elementary step Ir(acac)3* → Ir(CH₃C(O)CC(CH₃)O)(acac)2* + H* on Ir(211) with 5.5 NH nm⁻² preadsorbed, 1.82 nm² cell, acac: acetylacetonate by optB88-vdW//rev-vdW-DF2 (remark: the same calculation in rev-vdW-DF2 missed its lab check on clean surfaces' barriers; the layer rearranges into a higher form than its reference, and a lower one may exist; the search may have missed a lower arrangement of the layer; any barrier to entering the layer is left out) => transition-state energy relative to the gas-phase reactant -0.48 eV
amorphous Ga-Zn oxide (Ga:Zn = 1:5), O atom (bonded to 4 Zn; 3.19 Å from the defect) at interstitial H (charge -1; as a hydroxyl; nearest metals Zn at 2.5 Å, Zn at 2.5 Å, Zn at 2.6 Å, Zn at 2.6 Å and Zn at 2.9 Å) by r2SCAN meta-GGA (remark: such values missed their lab check; a learned potential made the glass; it may ionize in a larger cell; metals trap two of the electrons, and in HSE06 such forms are almost never as stable as charge +1; includes a lasting rearrangement of the glass) => ¹⁷O C_Q -1.58 MHz, electric-field-gradient (EFG) asymmetry η 0.54
shorted metal-ferroelectric-metal structure of Pca2_1 HfO₂(001) with W(110) as top and bottom electrodes, 8 cation planes thick, bcc W strained to fit the film, abrupt single-domain model, polarization counted from cubic fluorite, with 1 O added for each outermost cation at its top interface, polarized toward the top interface by RPBE on r²SCAN+rVV10 geometries (remark: the same calculation in HSE06 missed its lab check) => electron injection barrier at the electrode from which the polarization points away 1.63 eV, electron barrier height for polarization directed toward the interface 1.65 eV, p-type Schottky barrier with polarisation pointing away from the interface 2.91 eV, p-type SBH (polarization into the interface) 2.89 eV
MgO (Fm-3m), Pt on Mg's site, charge +1, spin 1/2, about D4h symmetry, nucleus: Pt with 6 O at 2.06 to 2.26 Å, part of the defect and with the most spin by HSE06 hybrid DFT (remark: transition-metal guests' couplings missed their lab check; much of the isotropic part may be the PAW potential's error; the orbital term is left out, and may be large) => ¹⁹⁵Pt hyperfine A-tensor eigenvalue closest to zero 290 MHz, middle-magnitude principal ¹⁹⁵Pt HFCC -434 MHz, ¹⁹⁵Pt hyperfine A-tensor eigenvalue of greatest magnitude -434 MHz, core contribution to the ¹⁹⁵Pt Fermi-contact term (A1c) -1282 MHz
tetragonal P42/nmc HfO₂ with Mg and Mo substituting 3.12% and 3.12% of the cations, respectively, stress-free, one quasi-random Hf30MgMoO64 cell by HSE06 hybrid DFT (remark: the same calculation in r2SCAN+rVV10 missed its lab check; the tetragonal cell is distorted, and is tetragonal only on average; the cell is held, and may deform if free) => average low-frequency dielectric constant at constant strain 43.2, smallest principal static relative permittivity, strain-clamped 19.3, median principal value of the static relative permittivity tensor, constant strain 53.5, ε_max^S (static, largest principal value) 56.9
α-AlF₃(011̄2) at the hexacoordinated surface site, reaction Al(tfac)2* + F* → Al vacancy + AlF(tfac)2(g) (tfac = trifluoroacetylacetonate) at a top Al atom (originally bonded to 6 F), 1.92 nm² cell by ωB97M-V//r²SCAN+rVV10 (remark: not checked against measurements; a state may be metastable) => etch product desorption energy 5.93 eV
the gas-phase ion-pair formation e⁻ + CoCp(C4H6) → Co(C4H6)⁺ + Cp⁻ + e⁻, ligand: butadiene by B2GP-PLYP-D3(BJ)//ωB97X-D3(BJ) (remark: not checked against measurements) => minimum energy thermochemically required for the reaction at 0 K 9.38 eV
reaction AlH(CH3)2* → AlH(CH3)* + CH3* on Al/Ni-terminated NiAl(110) precovered with 3.0 (EtCp) per nm², 1.64 nm² cell by optB88-vdW//rev-vdW-DF2 (remark: the same calculation in rev-vdW-DF2 missed its lab check on clean surfaces' barriers; an adsorbed state may be short-lived; the saddle has no imaginary mode on a rigid slab) => Ea,rev (from separately adsorbed products) 0.02 eV
cleavage of the Si–O bond by HF in water for the SiH₂(GeH₃)-OH cluster model of SiGe, 3 further explicit waters, etchant at 1 mol/L, associative path by DLPNO-CCSD(T)/CBS//B3LYP-D4 plus ωB97M-V/SMD solvation (remark: this method missed its lab check; no saddle was found, so a constrained structure stands in for it) => free energy at 25 °C of the third activated complex (cleavage of the Si-O bond) with the separated reactants taken as zero 15.2 kJ/mol
amorphous 2:3:1 indium-gallium-zinc oxide, O atom (bonded to 1 In, 2 Ga and 1 Zn; 2.58 Å from the defect) at an O vacancy (charge 0; the missing O was bonded to 2 In, 1 Ga and 1 Zn; nearest metals In at 1.9 Å, Ga at 2.2 Å, Zn at 2.4 Å, In at 2.8 Å and Ga at 3.5 Å) by r2SCAN meta-GGA (remark: such values missed their lab check; a learned potential made the glass) => ¹⁷O C_Q -1.70 MHz, electric-field-gradient (EFG) asymmetry η 0.77
polar orthorhombic (Pca21) HfO2 with Sc on 6.25% of the cation sites and V on 6.25% of the cation sites, stress-free, one quasi-random Hf28Sc2V2O64 cell, uniform polarization reversal with the polar and spacer layers swapping roles by r2SCAN meta-GGA (remark: not checked against measurements) => energy of the polarization-reversed state with respect to the starting state, for a fixed dopant arrangement -4.2 meV per formula unit, spontaneous polarization Ps (half the switched charge along c) 41.5 μC cm⁻²
amorphous In-Ga oxide (In:Ga = 1:1), In atom (bonded to 6 O; 3.35 Å from the defect) at interstitial H (charge -1; as a hydroxyl; nearest metals Ga at 2.3 Å, Ga at 2.6 Å, In at 2.6 Å, Ga at 2.6 Å and In at 2.7 Å) by r2SCAN meta-GGA (remark: such values missed their lab check, which had only other elements; a learned potential made the glass; metals trap two of the electrons, and in HSE06 such forms are almost never as stable as charge +1; includes a lasting rearrangement of the glass) => C_Q(¹¹⁵In) -126 MHz, electric-field-gradient (EFG) asymmetry η 0.78